First-principles data

rhombohedral Ca₆HgI₁₂ (space group R-3) was studied in r2SCAN, where its effective hole mass mh* along the direction of largest mass equals 31.51 m_0, its VB1–VB2 splitting at the VBM equals 0.34 eV, its smallest separation ΔE_min to the next band for near-edge hole states equals 0.23 eV and its magnitude of the exchange splitting of the valence band edge equals 0.00 eV. tetragonal CuAu₂NbSe₄ (space group P-42m) was studied in r2SCAN+rVV10, where its cell volume per atom equals 25.2 Å^3/atom.